First-principles data

Compound & Space group & System & Method & Result \\
\hline
tetragonal MgHgTe₂ & I4̄2d & temperature: 900, bands: hse06, carriers: electrons, doping: 19 & AMSET without the carriers' screening of phonons (r²SCAN's bands fitted to HSE06's, with spin-orbit coupling) & mobility of electrons at 900 K by AMSET 63 cm²/(V s); mobility of electrons at 900 K by AMSET along the second-best axis 63 cm²/(V s); share of polar phonons in the pure crystal's scattering of electrons at 900 K 96 %; rate at which polar phonons scatter electrons in the pure crystal at 900 K 167.7 per ps; mobility with 10¹⁹ electrons per cm³ at 900 K by AMSET 54 cm²/(V s); conductivity with 10¹⁹ electrons per cm³ at 900 K by AMSET 86 S/cm \\
rhombohedral Cd₅SeS₄ & R3m & - & AMSET without the carriers' screening of phonons (r²SCAN's bands fitted to HSE06's, with spin-orbit coupling) & mobility of electrons at 900 K by AMSET 55 cm²/(V s); peak power factor with electrons at 900 K by AMSET 4.3 μW/(cm K²); Seebeck coefficient with 10¹⁹ electrons per cm³ at 900 K by AMSET -219 μV/K; peak figure of merit with electrons at 900 K for an assumed lattice 0.30; mobility of electrons at 900 K by AMSET along the second-best axis 57 cm²/(V s); rate at which polar phonons scatter electrons in the pure crystal at 900 K 161.2 per ps \\
rhombohedral ScAlCO & R3̄m & temperature: 900, bands: hse06, carriers: electrons, doping: 19 & AMSET without the carriers' screening of phonons (r²SCAN's bands fitted to HSE06's, with spin-orbit coupling) & mobility of electrons at 900 K by AMSET 15 cm²/(V s); mobility of electrons at 900 K by AMSET along the second-best axis 22 cm²/(V s); share of polar phonons in the pure crystal's scattering of electrons at 900 K 98 %; rate at which polar phonons scatter electrons in the pure crystal at 900 K 219.4 per ps; mobility with 10¹⁹ electrons per cm³ at 900 K by AMSET 14 cm²/(V s); conductivity with 10¹⁹ electrons per cm³ at 900 K by AMSET 22 S/cm \\
rhombohedral Zn₄TeSe₃ & R3m & - & AMSET without the carriers' screening of phonons (r²SCAN's bands fitted to HSE06's, with spin-orbit coupling) & mobility of electrons at 900 K by AMSET 97 cm²/(V s); Seebeck coefficient with 10¹⁹ electrons per cm³ at 900 K by AMSET -202 μV/K; mobility of electrons at 900 K by AMSET along the second-best axis 100 cm²/(V s); rate at which polar phonons scatter electrons in the pure crystal at 900 K 104.8 per ps; share of polar phonons in the pure crystal's scattering of electrons at 900 K 95 %; ratio of the best axis's peak power factor with electrons at 900 K by AMSET to the worst axis's at that doping 1.1 \\
orthorhombic MgCd₂Se₂S & Cmc2₁ & - & AMSET without the carriers' screening of phonons (r²SCAN's bands fitted to HSE06's, with spin-orbit coupling) & mobility of electrons at 900 K by AMSET 44 cm²/(V s); peak power factor with electrons at 900 K by AMSET 4.0 μW/(cm K²); Seebeck coefficient with 10¹⁹ electrons per cm³ at 900 K by AMSET -230 μV/K; peak figure of merit with electrons at 900 K for an assumed lattice 0.28; mobility of electrons at 900 K by AMSET along the second-best axis 44 cm²/(V s); rate at which polar phonons scatter electrons in the pure crystal at 900 K 188.9 per ps \\
tetragonal BaSe₂S & P4̄2₁m & - & AMSET without the carriers' screening of phonons (r²SCAN's bands fitted to HSE06's, with spin-orbit coupling) & mobility of electrons at 900 K by AMSET 5 cm²/(V s); peak power factor with electrons at 900 K by AMSET 4.5 μW/(cm K²); Seebeck coefficient with 10¹⁹ electrons per cm³ at 900 K by AMSET -423 μV/K; peak figure of merit with electrons at 900 K for an assumed lattice 0.31; mobility of electrons at 900 K by AMSET along the second-best axis 6 cm²/(V s); rate at which polar phonons scatter electrons in the pure crystal at 900 K 530.8 per ps \\
orthorhombic La₃InTe₆ & Cmc2₁ & - & AMSET without the carriers' screening of phonons (r²SCAN's bands fitted to HSE06's, with spin-orbit coupling) & mobility of electrons at 900 K by AMSET 7 cm²/(V s); peak power factor with electrons at 900 K by AMSET 7.2 μW/(cm K²); Seebeck coefficient with 10¹⁹ electrons per cm³ at 900 K by AMSET -461 μV/K; peak figure of merit with electrons at 900 K for an assumed lattice 0.54; mobility of electrons at 900 K by AMSET along the second-best axis 6 cm²/(V s); rate at which polar phonons scatter electrons in the pure crystal at 900 K 297.8 per ps \\
monoclinic Mo₂SbAs₃O₁₂ & Pm & - & AMSET without the carriers' screening of phonons (r²SCAN's bands fitted to HSE06's, with spin-orbit coupling) & mobility of electrons at 900 K by AMSET 1 cm²/(V s); peak power factor with electrons at 900 K by AMSET 2.0 μW/(cm K²); Seebeck coefficient with 10¹⁹ electrons per cm³ at 900 K by AMSET -469 μV/K; peak figure of merit with electrons at 900 K for an assumed lattice 0.17; mobility of electrons at 900 K by AMSET along the second-best axis 2 cm²/(V s); rate at which polar phonons scatter electrons in the pure crystal at 900 K 614.7 per ps \\
ZrGeO4 & I41/a & - & AMSET without the carriers' screening of phonons (r²SCAN's bands fitted to HSE06's, with spin-orbit coupling) & mobility of electrons at 900 K by AMSET 2 cm²/(V s); peak power factor with electrons at 900 K by AMSET 6.4 μW/(cm K²); Seebeck coefficient with 10¹⁹ electrons per cm³ at 900 K by AMSET -537 μV/K; peak figure of merit with electrons at 900 K for an assumed lattice 0.51; mobility of electrons at 900 K by AMSET along the second-best axis 3 cm²/(V s); rate at which polar phonons scatter electrons in the pure crystal at 900 K 463.9 per ps \\
Mg5SeS4 & R-3m & temperature: 900, bands: hse06, carriers: electrons, doping: 19 & AMSET without the carriers' screening of phonons (r²SCAN's bands fitted to HSE06's, with spin-orbit coupling) & mobility of electrons at 900 K by AMSET 13 cm²/(V s); mobility of electrons at 900 K by AMSET along the second-best axis 13 cm²/(V s); share of polar phonons in the pure crystal's scattering of electrons at 900 K 99 %; rate at which polar phonons scatter electrons in the pure crystal at 900 K 375.9 per ps; mobility with 10¹⁹ electrons per cm³ at 900 K by AMSET 12 cm²/(V s); conductivity with 10¹⁹ electrons per cm³ at 900 K by AMSET 20 S/cm \\
tetragonal MgHg₃S₄ & I4̄2m & temperature: 900, bands: hse06, carriers: electrons, doping: 19 & AMSET without the carriers' screening of phonons (r²SCAN's bands fitted to HSE06's, with spin-orbit coupling) & mobility of electrons at 900 K by AMSET 44 cm²/(V s); mobility of electrons at 900 K by AMSET along the second-best axis 43 cm²/(V s); share of polar phonons in the pure crystal's scattering of electrons at 900 K 96 %; rate at which polar phonons scatter electrons in the pure crystal at 900 K 216.6 per ps; mobility with 10¹⁹ electrons per cm³ at 900 K by AMSET 39 cm²/(V s); conductivity with 10¹⁹ electrons per cm³ at 900 K by AMSET 63 S/cm \\
monoclinic InTeS & P2₁/c & - & AMSET without the carriers' screening of phonons (r²SCAN's bands fitted to HSE06's, with spin-orbit coupling) & mobility of electrons at 900 K by AMSET 19 cm²/(V s); peak power factor with electrons at 900 K by AMSET 10.2 μW/(cm K²); Seebeck coefficient with 10¹⁹ electrons per cm³ at 900 K by AMSET -207 μV/K; peak figure of merit with electrons at 900 K for an assumed lattice 0.55; mobility of electrons at 900 K by AMSET along the second-best axis 22 cm²/(V s); rate at which polar phonons scatter electrons in the pure crystal at 900 K 267.0 per ps \\
trigonal InGeO₃ & P3̄1m & - & AMSET without the carriers' screening of phonons (r²SCAN's bands fitted to HSE06's, with spin-orbit coupling) & mobility of electrons at 900 K by AMSET 20 cm²/(V s); peak power factor with electrons at 900 K by AMSET 2.7 μW/(cm K²); Seebeck coefficient with 10¹⁹ electrons per cm³ at 900 K by AMSET -259 μV/K; peak figure of merit with electrons at 900 K for an assumed lattice 0.20; mobility of electrons at 900 K by AMSET along the second-best axis 18 cm²/(V s); rate at which polar phonons scatter electrons in the pure crystal at 900 K 294.0 per ps \\
cubic KH & Fm3̄m & - & AMSET without the carriers' screening of phonons (r²SCAN's bands fitted to HSE06's, with spin-orbit coupling) & mobility of electrons at 900 K by AMSET 7 cm²/(V s); peak power factor with electrons at 900 K by AMSET 7.3 μW/(cm K²); Seebeck coefficient with 10¹⁹ electrons per cm³ at 900 K by AMSET -436 μV/K; peak figure of merit with electrons at 900 K for an assumed lattice 0.45; mobility of electrons at 900 K by AMSET along the second-best axis 7 cm²/(V s); rate at which polar phonons scatter electrons in the pure crystal at 900 K 444.0 per ps \\
orthorhombic Mg₃ZnS₄ & Pmn2₁ & temperature: 900, bands: hse06, carriers: electrons, doping: 19 & AMSET without the carriers' screening of phonons (r²SCAN's bands fitted to HSE06's, with spin-orbit coupling) & mobility of electrons at 900 K by AMSET 25 cm²/(V s); mobility of electrons at 900 K by AMSET along the second-best axis 25 cm²/(V s); share of polar phonons in the pure crystal's scattering of electrons at 900 K 94 %; rate at which polar phonons scatter electrons in the pure crystal at 900 K 232.8 per ps; mobility with 10¹⁹ electrons per cm³ at 900 K by AMSET 21 cm²/(V s); conductivity with 10¹⁹ electrons per cm³ at 900 K by AMSET 34 S/cm \\
Mg2CdZn2Se5 & C2 & temperature: 900, bands: hse06, carriers: electrons, doping: 19 & AMSET without the carriers' screening of phonons (r²SCAN's bands fitted to HSE06's, with spin-orbit coupling) & mobility of electrons at 900 K by AMSET 53 cm²/(V s); mobility of electrons at 900 K by AMSET along the second-best axis 53 cm²/(V s); share of polar phonons in the pure crystal's scattering of electrons at 900 K 96 %; rate at which polar phonons scatter electrons in the pure crystal at 900 K 165.6 per ps; mobility with 10¹⁹ electrons per cm³ at 900 K by AMSET 46 cm²/(V s); conductivity with 10¹⁹ electrons per cm³ at 900 K by AMSET 73 S/cm \\
monoclinic YBi₃S₆ & P2₁/m & - & AMSET without the carriers' screening of phonons (r²SCAN's bands fitted to HSE06's, with spin-orbit coupling) & mobility of electrons at 900 K by AMSET 2 cm²/(V s); peak power factor with electrons at 900 K by AMSET 2.1 μW/(cm K²); Seebeck coefficient with 10¹⁹ electrons per cm³ at 900 K by AMSET -429 μV/K; peak figure of merit with electrons at 900 K for an assumed lattice 0.18; mobility of electrons at 900 K by AMSET along the second-best axis 3 cm²/(V s); rate at which polar phonons scatter electrons in the pure crystal at 900 K 504.0 per ps \\
rhombohedral ZnInAsSe & R3m & - & AMSET without the carriers' screening of phonons (r²SCAN's bands fitted to HSE06's, with spin-orbit coupling) & mobility of electrons at 900 K by AMSET 251 cm²/(V s); peak power factor with electrons at 900 K by AMSET 6.8 μW/(cm K²); Seebeck coefficient with 10¹⁹ electrons per cm³ at 900 K by AMSET -153 μV/K; peak figure of merit with electrons at 900 K for an assumed lattice 0.45; mobility of electrons at 900 K by AMSET along the second-best axis 265 cm²/(V s); rate at which polar phonons scatter electrons in the pure crystal at 900 K 61.4 per ps \\
monoclinic ZnWO₄ & P2/c & - & AMSET without the carriers' screening of phonons (r²SCAN's bands fitted to HSE06's, with spin-orbit coupling) & mobility of electrons at 900 K by AMSET 1 cm²/(V s); peak power factor with electrons at 900 K by AMSET 1.7 μW/(cm K²); Seebeck coefficient with 10¹⁹ electrons per cm³ at 900 K by AMSET -484 μV/K; peak figure of merit with electrons at 900 K for an assumed lattice 0.15; mobility of electrons at 900 K by AMSET along the second-best axis 1 cm²/(V s); rate at which polar phonons scatter electrons in the pure crystal at 900 K 800.2 per ps \\
NaBeSb & P63/mmc & temperature: 900, bands: hse06, carriers: electrons, doping: 19 & AMSET without the carriers' screening of phonons (r²SCAN's bands fitted to HSE06's, with spin-orbit coupling) & mobility of electrons at 900 K by AMSET 16 cm²/(V s); mobility of electrons at 900 K by AMSET along the second-best axis 13 cm²/(V s); share of polar phonons in the pure crystal's scattering of electrons at 900 K 80 %; rate at which polar phonons scatter electrons in the pure crystal at 900 K 175.4 per ps; mobility with 10¹⁹ electrons per cm³ at 900 K by AMSET 14 cm²/(V s); conductivity with 10¹⁹ electrons per cm³ at 900 K by AMSET 23 S/cm \\
BiAlTeO6 & P312 & - & AMSET without the carriers' screening of phonons (r²SCAN's bands fitted to HSE06's, with spin-orbit coupling) & mobility of electrons at 900 K by AMSET 3 cm²/(V s); peak power factor with electrons at 900 K by AMSET 2.4 μW/(cm K²); Seebeck coefficient with 10¹⁹ electrons per cm³ at 900 K by AMSET -406 μV/K; peak figure of merit with electrons at 900 K for an assumed lattice 0.18; mobility of electrons at 900 K by AMSET along the second-best axis 2 cm²/(V s); rate at which polar phonons scatter electrons in the pure crystal at 900 K 745.3 per ps \\
tetragonal Cu₂CdCl₄ & I4̄2m & temperature: 900, bands: hse06, carriers: electrons, doping: 19 & AMSET without the carriers' screening of phonons (r²SCAN's bands fitted to HSE06's, with spin-orbit coupling) & mobility of electrons at 900 K by AMSET 8 cm²/(V s); mobility of electrons at 900 K by AMSET along the second-best axis 7 cm²/(V s); share of polar phonons in the pure crystal's scattering of electrons at 900 K 91 %; rate at which polar phonons scatter electrons in the pure crystal at 900 K 472.6 per ps; mobility with 10¹⁹ electrons per cm³ at 900 K by AMSET 7 cm²/(V s); conductivity with 10¹⁹ electrons per cm³ at 900 K by AMSET 12 S/cm \\
monoclinic MgBe₂Se₃ & Cc & - & AMSET without the carriers' screening of phonons (r²SCAN's bands fitted to HSE06's, with spin-orbit coupling) & mobility of electrons at 900 K by AMSET 25 cm²/(V s); peak power factor with electrons at 900 K by AMSET 13.4 μW/(cm K²); Seebeck coefficient with 10¹⁹ electrons per cm³ at 900 K by AMSET -353 μV/K; peak figure of merit with electrons at 900 K for an assumed lattice 0.59; mobility of electrons at 900 K by AMSET along the second-best axis 26 cm²/(V s); rate at which polar phonons scatter electrons in the pure crystal at 900 K 170.6 per ps \\
orthorhombic ScInSe₃ & Cmc2₁ & - & AMSET without the carriers' screening of phonons (r²SCAN's bands fitted to HSE06's, with spin-orbit coupling) & mobility of electrons at 900 K by AMSET 8 cm²/(V s); peak power factor with electrons at 900 K by AMSET 12.8 μW/(cm K²); Seebeck coefficient with 10¹⁹ electrons per cm³ at 900 K by AMSET -494 μV/K; peak figure of merit with electrons at 900 K for an assumed lattice 0.83; mobility of electrons at 900 K by AMSET along the second-best axis 5 cm²/(V s); rate at which polar phonons scatter electrons in the pure crystal at 900 K 292.6 per ps \\